Relaxed structures from a DFT study of Sn on Y's site in Y2O3 (Ia-3)

They can include metastable forms and reference structures, such as a clean host or a free molecule. Learned potentials proposed many of the starting structures, and made any amorphous part.

A periodic cell (O96SnY63, charge -1), relaxed in HSE06:
160
Lattice="0 -10.6089 -10.6089 -10.6089 10.6089 0 10.6089 0 -10.6089" pbc="T T T"
O 6.787 -6.682 -20.179
O 9.512 -9.093 -19.835
O 1.384 -1.097 -19.703
Y 7.607 -5.31 -18.571
Y -2.328 0.005 -18.554
Y 5.305 -2.653 -18.218
Y -0.008 2.64 -18.231
O 9.225 -6.354 -17.411
O 3.92 -4.263 -17.407
O 1.38 1.045 -17.404
O 6.346 -6.798 -17.298
O 1.04 -3.822 -17.292
O -1.021 -1.488 -17.237
O 6.791 -3.93 -16.961
O 3.808 -1.384 -16.963
O -1.477 1.389 -16.933
Y 7.957 -7.609 -15.914
Y 5.301 -5.309 -15.918
Y 2.647 -3.002 -15.919
Y -2.644 -2.297 -15.904
Y 0.002 0.005 -15.908
Y 5.294 -0.003 -15.922
Y 2.649 2.305 -15.919
O 3.812 -6.689 -14.872
O -1.485 -3.914 -14.863
O 9.109 -3.941 -14.886
O 1.5 -1.379 -14.861
O -3.815 1.381 -14.869
O 6.333 -1.5 -14.55
O 4.258 -3.818 -14.539
O -4.253 -1.486 -14.523
O 1.053 1.497 -14.527
O -1.045 3.811 -14.535
O 3.927 -9.57 -14.431
O 6.68 -6.352 -14.427
O 1.382 -4.259 -14.425
O -1.375 -1.036 -14.402
O 3.917 1.043 -14.431
Y 5.299 -7.962 -13.611
Y 0.005 -2.646 -13.607
Y -2.296 -5.294 -13.254
Y 3.001 -5.305 -13.262
Y -2.998 0.004 -13.256
Y 2.308 0.002 -13.259
Y 7.596 0.013 -13.276
Y -2.307 5.304 -13.264
Y 0.005 -7.944 -12.938
Y 5.305 -2.655 -12.917
Y -5.294 -2.645 -12.906
Y 0.003 2.655 -12.913
O 1.389 -6.325 -12.087
O -3.913 -4.254 -12.095
O 6.668 -4.277 -12.11
O 3.921 -1.052 -12.101
O -6.627 -1.022 -12.098
O -1.375 1.047 -12.095
O 1.385 4.258 -12.107
O 4.255 -6.802 -11.993
O -1.036 -3.793 -11.985
O 1.048 -1.486 -11.985
O -4.251 1.499 -11.988
O 6.286 1.479 -11.99
O 4.257 3.821 -11.995
O -1.053 6.793 -11.996
O 1.515 -9.227 -11.706
O 3.811 -3.926 -11.656
O 6.793 -1.387 -11.663
O 1.491 1.382 -11.652
O -1.491 3.921 -11.661
O -1.488 -6.628 -11.631
O -3.793 -1.376 -11.646
Sn 10.556 -0.054 -10.665
Y 2.64 -7.623 -10.617
Y 0.005 -5.299 -10.608
Y 5.296 -5.315 -10.613
Y -2.646 -2.998 -10.605
Y -7.944 -2.328 -10.604
Y 2.655 -2.304 -10.607
Y -5.298 0.001 -10.605
Y 0.003 0.002 -10.607
Y 5.31 -0.006 -10.609
Y -2.649 2.307 -10.608
Y 7.957 2.317 -10.644
Y 2.654 3.002 -10.611
Y 0.001 5.309 -10.615
Y -2.666 7.595 -10.596
O 1.498 -3.918 -9.557
O -1.485 -1.376 -9.562
O -6.794 1.379 -9.565
O 3.805 1.377 -9.564
O -3.821 3.916 -9.566
O 1.486 6.666 -9.564
O -1.681 9.093 -9.348
O 1.046 -6.795 -9.23
O -4.259 -3.816 -9.228
O -6.323 -1.478 -9.22
O 4.259 -1.498 -9.225
O -1.042 1.49 -9.228
O 1.045 3.804 -9.232
O -4.28 6.768 -9.227
O -1.378 -4.252 -9.11
O 1.382 -1.043 -9.119
O 6.667 1.046 -9.124
O -3.917 1.052 -9.112
O -6.688 4.252 -9.121
O 3.922 4.261 -9.123
O -1.38 6.285 -9.13
Y 0.002 -2.65 -8.302
Y -5.309 2.648 -8.304
Y 5.304 2.648 -8.313
Y -0.034 7.957 -8.293
Y 2.306 -5.31 -7.961
Y -7.622 -0.008 -7.97
Y -2.304 0.002 -7.954
Y 3.003 -0.002 -7.955
Y -3.004 5.294 -7.959
Y 2.296 5.303 -7.961
Y -0.002 2.654 -7.607
Y -5.291 7.957 -7.608
O -3.925 -1.046 -6.799
O 1.378 1.045 -6.805
O -1.386 4.256 -6.788
O -6.678 6.344 -6.799
O -3.931 9.568 -6.768
O 1.044 -3.822 -6.693
O -1.051 -1.492 -6.688
O -6.356 1.488 -6.689
O 4.261 1.486 -6.688
O -4.264 3.811 -6.679
O 3.822 -1.386 -6.353
O -1.497 1.384 -6.351
O -9.12 3.92 -6.357
O 1.486 3.922 -6.348
O -3.806 6.686 -6.346
Y -0.003 -5.313 -5.315
Y -2.654 -2.308 -5.305
Y -0.005 0.001 -5.3
Y 2.649 2.296 -5.306
Y -2.652 3.002 -5.293
Y -5.3 5.308 -5.301
Y -0.003 5.31 -5.308
Y -7.958 7.604 -5.315
Y -5.307 10.605 -5.299
O 1.48 -1.381 -4.323
O -3.84 1.382 -4.28
O -6.798 3.93 -4.265
O 1.047 1.486 -3.943
O -1.04 3.841 -3.932
O -6.345 6.802 -3.924
O -1.386 -1.053 -3.817
O -3.923 4.264 -3.807
O -9.226 6.329 -3.841
Y 0.013 -2.667 -3.014
Y -5.314 2.65 -3.005
Y 2.317 -0.035 -2.653
Y -7.607 5.317 -2.652
O -1.514 1.259 -1.68
O -9.349 8.93 -1.515
O -6.767 6.678 -1.041
Y -5.298 5.302 -0.004

A periodic cell (O96SnY63, charge -2, net moment 1 μB), relaxed in HSE06:
160
Lattice="0 -10.6089 -10.6089 -10.6089 10.6089 0 10.6089 0 -10.6089" pbc="T T T"
O 6.794 -6.688 -20.172
O 9.529 -9.13 -19.82
O 1.384 -1.052 -19.698
Y 7.607 -5.305 -18.568
Y -2.304 -0.004 -18.573
Y 5.299 -2.648 -18.207
Y -0.004 2.646 -18.234
O 9.226 -6.355 -17.411
O 3.918 -4.256 -17.403
O 1.379 1.047 -17.402
O 6.344 -6.795 -17.297
O 1.037 -3.809 -17.286
O -1.035 -1.488 -17.288
O 6.792 -3.924 -16.962
O -1.483 1.379 -16.952
O 3.801 -1.373 -16.942
Y 7.961 -7.612 -15.917
Y 0.002 -5.319 -15.895
Y 5.301 -5.3 -15.916
Y 2.645 -2.999 -15.914
Y -2.642 -2.306 -15.915
Y 0 0.002 -15.917
Y 5.297 0.003 -15.915
Y 2.646 2.301 -15.915
O 3.812 -6.649 -14.874
O -1.483 -3.916 -14.865
O 9.105 -3.931 -14.885
O 1.491 -1.379 -14.868
O -3.783 1.378 -14.863
O 4.018 -9.444 -14.473
O 4.259 -3.803 -14.537
O -4.211 -1.499 -14.527
O 6.317 -1.491 -14.539
O 1.043 1.488 -14.53
O -1.043 3.808 -14.534
O 6.691 -6.336 -14.442
O 1.383 -4.251 -14.422
O -1.363 -1.039 -14.421
O 3.918 1.038 -14.419
Y 5.33 -7.926 -13.599
Y -0.001 -2.654 -13.61
Y -2.299 -5.316 -13.255
Y 3.002 -5.301 -13.258
Y -2.988 0.001 -13.259
Y 2.301 -0.001 -13.261
Y 7.582 0 -13.26
Y -2.299 5.31 -13.269
Y 0.046 -8.014 -12.899
Y 5.297 -2.652 -12.913
Y -5.321 -2.646 -12.936
Y 0.003 2.655 -12.913
O 1.391 -6.31 -12.103
O -3.927 -4.263 -12.093
O 6.669 -4.268 -12.11
O 3.917 -1.041 -12.103
O -1.369 1.047 -12.101
O 1.384 4.25 -12.096
O 4.272 -6.777 -11.989
O -1.043 -3.813 -11.99
O 1.044 -1.489 -11.993
O -4.243 1.498 -11.979
O 6.329 1.492 -11.982
O 4.261 3.806 -11.984
O -1.089 6.758 -12.007
O -6.583 -1.077 -11.936
O -3.78 -1.375 -11.651
O 6.78 -1.388 -11.652
O 1.495 1.379 -11.655
O -1.482 3.919 -11.657
O -1.491 -6.687 -11.642
O 3.814 -3.915 -11.65
O 1.288 -9.062 -11.381
Y 2.636 -7.604 -10.598
Y 0.003 -5.31 -10.611
Y 5.301 -5.301 -10.605
Y -2.652 -3.003 -10.615
Y -7.968 -2.313 -10.592
Y 2.645 -2.304 -10.606
Y -5.268 0.005 -10.562
Y 0 -0.004 -10.606
Y 5.298 -0.001 -10.606
Y -2.64 2.313 -10.608
Y 7.97 2.293 -10.611
Y 2.649 3.002 -10.605
Y 0.007 5.324 -10.63
Y -2.647 7.604 -10.619
O 1.49 -3.915 -9.572
O -1.486 -1.379 -9.584
O 3.808 1.378 -9.573
O -3.806 3.933 -9.57
O -6.767 1.394 -9.548
O 1.492 6.67 -9.542
O -1.518 9.208 -9.54
O 1.041 -6.755 -9.201
O -4.267 -3.814 -9.225
O -6.336 -1.473 -9.175
O 4.262 -1.499 -9.244
O -1.032 1.492 -9.243
O 1.038 3.817 -9.238
O -4.251 6.794 -9.233
O -1.384 -4.255 -9.115
O 1.376 -1.049 -9.124
O 6.672 1.035 -9.118
O -3.905 1.076 -9.102
O -6.669 4.276 -9.101
O 3.922 4.257 -9.116
O -1.376 6.339 -9.13
Y -0.003 -2.649 -8.282
Y 5.3 2.641 -8.303
Y -5.3 2.665 -8.3
Y -0.003 7.96 -8.308
Y -7.608 0.007 -7.962
Y -2.308 0.001 -7.962
Y 2.993 0 -7.95
Y -2.992 5.307 -7.958
Y 2.3 5.306 -7.956
Y 2.3 -5.295 -7.948
Y -0.002 2.656 -7.613
Y -5.3 7.955 -7.614
O -3.948 -1.033 -6.798
O 1.372 1.059 -6.839
O -1.375 4.276 -6.788
O -6.67 6.346 -6.797
O -3.918 9.553 -6.791
O 1.041 -3.859 -6.713
O -1.119 -1.484 -6.725
O -6.35 1.502 -6.679
O 4.26 1.471 -6.703
O -4.242 3.813 -6.688
O 3.828 -1.391 -6.399
O -1.54 1.407 -6.4
O 1.493 3.945 -6.369
O -3.803 6.68 -6.353
O -9.119 3.912 -6.342
Y 0.013 -5.295 -5.309
Y -2.656 -2.294 -5.309
Y -0.04 0.046 -5.289
Y 2.628 2.325 -5.299
Y -2.645 3.008 -5.296
Y -5.303 5.292 -5.31
Y -7.933 7.629 -5.275
Y -5.323 10.576 -5.286
O 1.142 -1.607 -4.653
O -3.825 1.386 -4.262
O -6.793 3.9 -4.264
O 0.915 1.68 -4.094
O -1.079 3.851 -3.911
O -6.298 6.711 -3.913
O -1.449 -1.027 -3.808
O -3.932 4.255 -3.807
O -9.214 6.309 -3.804
Y -0.002 -2.627 -3.038
Y -5.308 2.651 -3.001
Sn -7.886 10.257 -2.913
Y -7.598 5.299 -2.656
O -1.417 1.023 -1.501
O -9.652 8.91 -1.266
O -6.798 6.672 -1.04
Y 0.024 -0.03 -0.057
Y -5.303 5.306 -0.004
